{"compound": "monoclinic Ga₃ScN₄", "space_group": "Cm", "method": "Boltzmann equation in r2SCAN", "relative coherence contribution to the lattice thermal conductivity at room temperature (BTE, r2SCAN) [%]": 0.00, "highest-to-lowest directional ratio of lattice thermal conductivity κ_l at room temperature obtained by solving the BTE with r2SCAN force constants": 1.50, "lattice contribution to the thermal conductivity along the least conducting axis at room temperature, calculated by solving the BTE with the r²SCAN functional [W m-1 K-1]": 54.50, "mean fractional phonon linewidth at room temperature from r²SCAN Boltzmann transport calculations [%]": 0.40, "mean κ_lat at room temperature obtained by solving the phonon Boltzmann equation with r2SCAN force constants [W m-1 K-1]": 65.93, "direction-averaged κ_L (r2SCAN, 300 K, 20 nm grains) [W m-1 K-1]": 11.9}
{"compound": "tetragonal GaCu₂BSe₄", "space_group": "I4̄", "method": "Boltzmann equation in r2SCAN", "relative coherence contribution to the lattice thermal conductivity at room temperature (BTE, r2SCAN) [%]": 2.00, "highest-to-lowest directional ratio of lattice thermal conductivity κ_l at room temperature obtained by solving the BTE with r2SCAN force constants": 1.09, "lattice contribution to the thermal conductivity along the least conducting axis at room temperature, calculated by solving the BTE with the r²SCAN functional [W m-1 K-1]": 5.17, "mean fractional phonon linewidth at room temperature from r²SCAN Boltzmann transport calculations [%]": 1.80, "mean κ_lat at room temperature obtained by solving the phonon Boltzmann equation with r2SCAN force constants [W m-1 K-1]": 5.33}
{"compound": "trigonal CdHgS₂", "space_group": "P3m1", "method": "Boltzmann equation in r2SCAN", "relative coherence contribution to the lattice thermal conductivity at room temperature (BTE, r2SCAN) [%]": 5.00, "highest-to-lowest directional ratio of lattice thermal conductivity κ_l at room temperature obtained by solving the BTE with r2SCAN force constants": 1.53, "lattice contribution to the thermal conductivity along the least conducting axis at room temperature, calculated by solving the BTE with the r²SCAN functional [W m-1 K-1]": 1.33, "mean fractional phonon linewidth at room temperature from r²SCAN Boltzmann transport calculations [%]": 4.50, "mean κ_lat at room temperature obtained by solving the phonon Boltzmann equation with r2SCAN force constants [W m-1 K-1]": 1.80, "direction-averaged κ_L (r2SCAN, 300 K, 20 nm grains) [W m-1 K-1]": 1}
{"compound": "ZnCaSi₂O₆ clinopyroxene", "method": "Boltzmann equation in r2SCAN", "relative coherence contribution to the lattice thermal conductivity at room temperature (BTE, r2SCAN) [%]": 11.38, "highest-to-lowest directional ratio of lattice thermal conductivity κ_l at room temperature obtained by solving the BTE with r2SCAN force constants": 2.05, "lattice contribution to the thermal conductivity along the least conducting axis at room temperature, calculated by solving the BTE with the r²SCAN functional [W m-1 K-1]": 3.79, "mode-averaged phonon linewidth normalized by frequency at room temperature with the r2SCAN meta-GGA [%]": 2.0, "mean phonon thermal conductivity at room temperature calculated with the r2SCAN functional [W m-1 K-1]": 5.25}
{"compound": "monoclinic strontium gallate", "space_group": "P2₁/c", "method": "Boltzmann equation in r2SCAN", "relative coherence contribution to the lattice thermal conductivity at room temperature (BTE, r2SCAN) [%]": 30.47, "mode-averaged phonon linewidth normalized by frequency at room temperature with the r2SCAN meta-GGA [%]": 2.6}
{"compound": "tetragonal Al₂SeS₂", "space_group": "I4₁md", "method": "Boltzmann equation in r2SCAN", "relative coherence contribution to the lattice thermal conductivity at room temperature (BTE, r2SCAN) [%]": 2.11, "ratio of the largest to the smallest principal lattice thermal conductivity at room temperature calculated with r2SCAN": 1.02, "lattice thermal conductivity along the least conductive direction at room temperature (r2SCAN) [W m-1 K-1]": 5.43, "mode-averaged phonon linewidth normalized by frequency at room temperature with the r2SCAN meta-GGA [%]": 1.2, "mean κ_lat at room temperature obtained by solving the phonon Boltzmann equation with r2SCAN force constants [W m-1 K-1]": 5.46}
{"compound": "MgSiO3 post-perovskite", "space_group": "Cmcm", "method": "Boltzmann equation in r2SCAN", "relative coherence contribution to the lattice thermal conductivity at room temperature (BTE, r2SCAN) [%]": 4.05, "highest-to-lowest directional ratio of lattice thermal conductivity κ_l at room temperature obtained by solving the BTE with r2SCAN force constants": 2.56, "lattice contribution to the thermal conductivity along the least conducting axis at room temperature, calculated by solving the BTE with the r²SCAN functional [W m-1 K-1]": 9.96, "mode-averaged phonon linewidth normalized by frequency at room temperature with the r2SCAN meta-GGA [%]": 1.7, "mean κ_lat at room temperature obtained by solving the phonon Boltzmann equation with r2SCAN force constants [W m-1 K-1]": 17.10, "observed": "MgSiO3 (enstatite, Pbca): thermal conductivity 4.5 W/(m K) (298 K, average of literature measurements, mostly 20-35 C)"}
{"compound": "tetragonal Bi₃AlIn₂", "space_group": "I4̄m2", "method": "Boltzmann equation in r2SCAN+rVV10", "relative coherence contribution to the lattice thermal conductivity at room temperature (BTE, r2SCAN) [%]": 1.27, "r2SCAN+vdW average phonon linewidth-to-frequency ratio at room temperature [%]": 1.0}
{"compound": "orthorhombic CdBaS₂", "space_group": "Pnma", "method": "Boltzmann equation in r2SCAN", "relative coherence contribution to the lattice thermal conductivity at room temperature (BTE, r2SCAN) [%]": 13.90, "highest-to-lowest directional ratio of lattice thermal conductivity κ_l at room temperature obtained by solving the BTE with r2SCAN force constants": 1.79, "lattice contribution to the thermal conductivity along the least conducting axis at room temperature, calculated by solving the BTE with the r²SCAN functional [W m-1 K-1]": 0.92, "mean fractional phonon linewidth at room temperature from r²SCAN Boltzmann transport calculations [%]": 4.14, "mean phonon thermal conductivity at room temperature calculated with the r2SCAN functional [W m-1 K-1]": 1.2}
{"compound": "tetragonal AlGaP₂", "space_group": "P4̄m2", "method": "Boltzmann equation in r2SCAN", "relative coherence contribution to the lattice thermal conductivity at room temperature (BTE, r2SCAN) [%]": 0.10, "highest-to-lowest directional ratio of lattice thermal conductivity κ_l at room temperature obtained by solving the BTE with r2SCAN force constants": 1.32, "lattice contribution to the thermal conductivity along the least conducting axis at room temperature, calculated by solving the BTE with the r²SCAN functional [W m-1 K-1]": 43.25, "mean fractional phonon linewidth at room temperature from r²SCAN Boltzmann transport calculations [%]": 0.44, "mean κ_lat at room temperature obtained by solving the phonon Boltzmann equation with r2SCAN force constants [W m-1 K-1]": 52.55, "direction-averaged κ_L (r2SCAN, 300 K, 20 nm grains) [W m-1 K-1]": 7.5}
{"compound": "orthorhombic MgCaGeO₄", "space_group": "Pnma", "method": "Boltzmann equation in r2SCAN", "relative coherence contribution to the lattice thermal conductivity at room temperature (BTE, r2SCAN) [%]": 5.50, "highest-to-lowest directional ratio of lattice thermal conductivity κ_l at room temperature obtained by solving the BTE with r2SCAN force constants": 1.57, "lattice contribution to the thermal conductivity along the least conducting axis at room temperature, calculated by solving the BTE with the r²SCAN functional [W m-1 K-1]": 5.09, "mean fractional phonon linewidth at room temperature from r²SCAN Boltzmann transport calculations [%]": 1.63, "mean phonon thermal conductivity at room temperature calculated with the r2SCAN functional [W m-1 K-1]": 6.82}
{"compound": "ilmenite-type calcium metastannate", "method": "Boltzmann equation in r2SCAN", "relative coherence contribution to the lattice thermal conductivity at room temperature (BTE, r2SCAN) [%]": 2.00, "highest-to-lowest directional ratio of lattice thermal conductivity κ_l at room temperature obtained by solving the BTE with r2SCAN force constants": 1.45, "lattice contribution to the thermal conductivity along the least conducting axis at room temperature, calculated by solving the BTE with the r²SCAN functional [W m-1 K-1]": 9.54, "mean fractional phonon linewidth at room temperature from r²SCAN Boltzmann transport calculations [%]": 1.50, "mean κ_lat at room temperature obtained by solving the phonon Boltzmann equation with r2SCAN force constants [W m-1 K-1]": 12.39, "direction-averaged κ_L (r2SCAN, 300 K, 20 nm grains) [W m-1 K-1]": 4.08, "observed": "CaSnO3 (Pnma): thermal conductivity 0.0333 W/(cm K) (ceramic, 338.6 K, sample density 5.08 g/cm3, water absorption 0.57%, longitudinal heat flow)"}
{"compound": "orthorhombic BiAc₃O₇", "space_group": "Cmcm", "method": "Boltzmann equation in r2SCAN", "relative coherence contribution to the lattice thermal conductivity at room temperature (BTE, r2SCAN) [%]": 14.39, "ratio of the largest to the smallest principal lattice thermal conductivity at room temperature calculated with r2SCAN": 1.99, "lattice thermal conductivity along the least conductive direction at room temperature (r2SCAN) [W m-1 K-1]": 1.87, "mode-averaged phonon linewidth normalized by frequency at room temperature with the r2SCAN meta-GGA [%]": 4.4, "mean κ_lat at room temperature obtained by solving the phonon Boltzmann equation with r2SCAN force constants [W m-1 K-1]": 2.76}
{"compound": "AgCdAlTe3", "space_group": "Cm", "method": "Boltzmann equation in r2SCAN+rVV10", "relative coherence contribution to the lattice thermal conductivity at room temperature (BTE, r2SCAN) [%]": 3.56, "κ_lat anisotropy (most conductive over least conductive direction) at room temperature in r2SCAN with a dispersion correction": 1.29, "smallest principal value of the lattice thermal conductivity tensor at room temperature from r²SCAN with van der Waals interactions [W m-1 K-1]": 1.59, "r2SCAN+vdW average phonon linewidth-to-frequency ratio at room temperature [%]": 3.3, "mean κ_lat at room temperature obtained by solving the phonon Boltzmann equation with r2SCAN force constants [W m-1 K-1]": 1.77}
{"compound": "cubic Zn₃MgS₄", "space_group": "P4̄3m", "method": "Boltzmann equation in r2SCAN+rVV10", "relative coherence contribution to the lattice thermal conductivity at room temperature (BTE, r2SCAN) [%]": 1.13, "highest-to-lowest directional ratio of lattice thermal conductivity κ_l at room temperature obtained by solving the BTE with r2SCAN force constants": 1.00, "lattice contribution to the thermal conductivity along the least conducting axis at room temperature, calculated by solving the BTE with the r²SCAN functional [W m-1 K-1]": 20.81, "mean fractional phonon linewidth at room temperature from r²SCAN Boltzmann transport calculations [%]": 1.41, "r²SCAN+rVV10 κ_l,avg at room temperature [W m-1 K-1]": 20.81}
{"compound": "tetragonal Al₂CuAsSe₂", "space_group": "I4̄m2", "method": "Boltzmann equation in r2SCAN", "relative coherence contribution to the lattice thermal conductivity at room temperature (BTE, r2SCAN) [%]": 1.06, "highest-to-lowest directional ratio of lattice thermal conductivity κ_l at room temperature obtained by solving the BTE with r2SCAN force constants": 2.07, "lattice contribution to the thermal conductivity along the least conducting axis at room temperature, calculated by solving the BTE with the r²SCAN functional [W m-1 K-1]": 4.77, "mean fractional phonon linewidth at room temperature from r²SCAN Boltzmann transport calculations [%]": 1.38, "mean κ_lat at room temperature obtained by solving the phonon Boltzmann equation with r2SCAN force constants [W m-1 K-1]": 8.18, "direction-averaged κ_L (r2SCAN, 300 K, 20 nm grains) [W m-1 K-1]": 2.4}